Simulation summary

- a-InGaZnO4 (cooling rate 270 K/ps), O atom (bonded to 1 In, 1 Ga and 1 Zn; 2.25 Å from the defect) at interstitial H (charge +1; as a hydroxyl; nearest metals In at 2.5 Å, Zn at 2.5 Å, Zn at 2.7 Å, Zn at 2.7 Å and In at 2.7 Å): HSE06 on r2SCAN geometries (remark: such values missed their lab check; a learned potential made the glass) ¹⁷O quadrupolar coupling constant C_Q 5.03 MHz
- amorphous In-Ga-Zn oxide (In:Ga:Zn = 1:3:6), O atom (bonded to 2 Ga and 1 Zn at 1.85 to 1.99 Å), defect-free, quenched sample 3: DFT-r2SCAN (remark: such values missed their lab check; a learned potential made the glass) ¹⁷O quadrupolar coupling constant C_Q 5.40 MHz, asymmetry parameter η of the electric field gradient tensor 0.68